r2SCAN + spin-orbit coupling gives BaZnBi2 in I4/mmm (remark: The undoped crystal's own electrons and holes change the coefficient by 10 μV/K or more up to 10²⁰ per cm³ at 300 K, up to 10²¹ at 600 K and up to 10²¹ at 900 K, and the second set's often at heavier doping and lower temperature too. Those values, of which some even have their sign reversed, hang on the overlap, and on giving electrons and holes the same relaxation time. r2SCAN can close a real gap. HSE06 gives these bands no gap) a Seebeck coefficient α at 300 K without doping of 31 μV K⁻¹, a Seebeck coefficient α at 600 K without doping of 1 μV K⁻¹ and a Seebeck coefficient α at 900 K without doping of -19 μV K⁻¹.

r²SCAN predicts that HfS2 in Fd-3m has a mean polar LO phonon energy of 34 meV.

r²SCAN predicts that Al4SnS7 in Pc has a cV(298 K) of 0.565 J/g·K.

r²SCAN predicts that CoSbTe in Pmn21 has an intrinsic resistivity at 300 K of 27.0 μΩ-cm.

HSE predicts that valence-band holes in Cs2NaErF6 double perovskite (remark: The holes are so heavy that they may hop rather than move in bands, which the calculation assumes) has a Seebeck coefficient at 600 K and a carrier concentration of 1e+18 cm⁻³ of 946 μV K⁻¹, a Seebeck coefficient at 600 K and a carrier concentration of 1e+19 cm⁻³ of 747 μV K⁻¹, a Seebeck coefficient at 600 K and a carrier concentration of 1e+20 cm⁻³ of 549 μV K⁻¹ and a Seebeck coefficient at 600 K and a carrier concentration of 1e+21 cm⁻³ of 350 μV K⁻¹.

r²SCAN gives ZnInAlO4 in Cmcm (remark: without LO-TO splitting) a highest optical phonon frequency at Γ of 790 1/cm.

r²SCAN predicts that CaCoOS in P63mc (calculated at 600 K) has a phonon frequency below which 50% of the heat is carried of 79 1/cm and a phonon frequency below which 90% of the heat is carried of 191 1/cm.

HSE06 + spin-orbit coupling predicts that Ag2MgSnTe4 in I-42m has a σa/τ (undoped, 600 K) of 0.0050 ×10¹⁸ per Ω m s, a σa/τ (undoped, 900 K) of 0.082 ×10¹⁸ per Ω m s, a conductivity-to-relaxation-time ratio (undoped, c direction, 600 K) of 0.0044 ×10¹⁸ per Ω m s and a conductivity-to-relaxation-time ratio (undoped, c direction, 900 K) of 0.065 ×10¹⁸ per Ω m s.

r2SCAN+rVV10 gives YScSe3 in R3 (at 600 K) an a-axis lattice thermal conductivity of a single 100 nm grain of 1.4 W m⁻¹ K⁻¹, a κL ∥ b (within one 100 nm grain) of 1.4 W m⁻¹ K⁻¹ and a lattice contribution to the thermal conductivity along c within one grain of size 100 nm of 1.1 W m⁻¹ K⁻¹.

r2SCAN + spin-orbit coupling predicts that Bi2SeS2 in Immm (remark: The undoped crystal's own electrons and holes change the coefficient by 10 μV/K or more up to 10¹⁹ per cm³ at 600 K and up to 10²⁰ at 900 K, and the second set's often at heavier doping and lower temperature too. Those values, of which some even have their sign reversed, hang on the gap, and on giving electrons and holes the same relaxation time. r2SCAN usually makes a gap too narrow. HSE06 gives these bands a gap of 0.41 eV) has an intrinsic σ/τ at 300 K of 0.0050 ×10¹⁸ per Ω m s, an intrinsic σ/τ at 600 K of 0.36 ×10¹⁸ per Ω m s and an intrinsic σ/τ at 900 K of 1.9 ×10¹⁸ per Ω m s.

r2SCAN and r2SCAN+rVV10 predicts that MgV2O2F8 in C2/m has a wavenumber of the highest-lying longitudinal polar phonon of 1144 1/cm.

r2SCAN+U predicts that Na14Mn2O9 in P-3 has a magnetic moment per atom of 0.40 μ_B/atom.